First-principles data

According to r2SCAN+rVV10, Ba3Co (Cmmm) has a formation energy of 0.4 eV/atom.

According to HSEsol, Ru3Co3Ni (I4mm) (remark: doubtful: the run may have ended in a false, metastable or unconverged electronic or spin state) has a density of states within about 0.2 eV of the Fermi level of 0.436 states/eV per atom, a spin polarisation near the Fermi level of -27.71 % and a largest spin moment on one atom of 2.183 μB.

According to TM, C6H6N2O4S (Cc) has a calculated band gap of 2.9 eV.

At the r2SCAN+rVV10 level, HfReS2Se2 (P-3m1) (remark: doubtful; without LO-TO splitting) shows a highest zone-center phonon of 335 cm-1.

According to GW (G0W0@r2SCAN), Pb4Cd2TeSSe4 (C2) (+1.6% biaxial strain in (100), no Poisson relaxation) has a calculated band gap of 0.9 eV.

At the SCAN+rVV10 level, Ga4SeS3 (C2/m) (ordered C2/m structure with 50% unlike-atom pairs) (remark: doubtful: it includes the strain energy of another functional's geometry) shows a formation energy of -0.7 eV/atom.

According to SevenNet-0+D3(BJ) (machine-learned potential), LaSc3O6 (Imm2) has a volume of 13 Å³/atom.

According to r²SCAN, RbTaF6 (R-3m) (remark: doubtful) has an electron effective mass of 6.63 m_e.

At the GGA-PBEsol level, SrPtGa2Sn (I4mm) (under 10 GPa) shows a calculated band gap of 0.0 eV.

According to AM05, SrPtGa2Pb (I4mm) (under 10 GPa) has a density of states within about 0.2 eV of the Fermi level of 0.354 states/eV per atom.

At the HSE level, LiLa2FeO6 (R-3) ((11-20)-plane biaxial strain: -3%) (remark: not the ground state) shows a lattice constant c of 12.66 Å, a density of 6.737 g/cm³, a mean distance to the nearest neighbour of 1.957 Å, a shortest distance from Li to its first shell of neighbours of 1.954 Å, a longest distance from Li to its first shell of neighbours of 2.026 Å and a strain normal to the (11-20) plane of 2.268 %.

At the M06-2X level, SiGe5N8 (Pm) (+5.4% shear strain between [001] and [010]) shows a calculated smallest direct gap of 7.489 eV.

At the r2SCAN+rVV10 level, hafnium diselenide (R-3m) shows a volume of 26 Å³/atom.

According to SevenNet-l3i5 (machine-learned potential), Hf4Fe3Rh (Pmmm) has a shear modulus (Hill average) of 35.68 GPa, a Young's modulus (Hill average) of 100.3 GPa, a Poisson's ratio (Hill average) of 0.406, a longitudinal speed of sound in a polycrystal of 4.212 km/s, a transverse speed of sound in a polycrystal of 1.673 km/s and an elastic Debye temperature of 223.8 K.

According to r²SCAN, Ag2CoSnS4 (I-4) ((001)-plane biaxial strain: +0.5%) has a lattice constant a of 5.795 Å, a lattice constant c of 10.76 Å, a density of 4.794 g/cm³, a mean distance to the nearest neighbour of 2.368 Å, a shortest distance from Co to its first shell of neighbours of 2.279 Å and a longest distance from Co to its first shell of neighbours of 2.279 Å.

According to r²SCAN, LiBa2PtO6 (I4/mmm) has a volume of 13 Å³/atom.

At the HSE06+D3 level, C16H11BrO (P1) shows a density of 1.614 g/cm³, a mean distance to the nearest neighbour of 1.173 Å, a lattice constant a of 3.971 Å, a lattice constant b of 6.491 Å, a lattice constant c of 12.45 Å and a mean distance from the Br site to its first shell of neighbours of 1.884 Å.

At the PET-OMAD-S (machine-learned potential) level, Ti8CuPdZn2 (I4/mmm) shows a formation energy of -0.2 eV/atom.

At the r²SCAN level, Ba2GaNbO6 (P4/mmm) (ε_[100] = -0.8%, uniaxial) (remark: without LO-TO splitting) shows a highest zone-center phonon of 685 cm-1.

At the PET-OMat-S (machine-learned potential) level, Ti2Cu6B (Fm-3m) shows a lowest optical phonon at the zone centre (negative if imaginary) of 43.47 cm⁻¹.

At the HSE level, RuCo2NiRh2Al6 (Pmm2) shows a volume of 12 Å³/atom.

According to v2-sregTM, ScAl3BN5 (Cm) has an electron effective mass of 0.58 m_e.

According to r²SCAN, BaMoSe3 (P63/mmc) has a volume of 26 Å³/atom.

According to PET-MAD-S 1.6 (machine-learned potential), Y3ScPt4Ag4 (Cm) (ε_[100] = +3.6%, uniaxial) has a volume of 20 Å³/atom.